Computed values

Ca2InRh3O8 in R3m, No. 160 was studied in r2SCAN meta-GGA, where its atomic volume equals 13 Å³ per atom.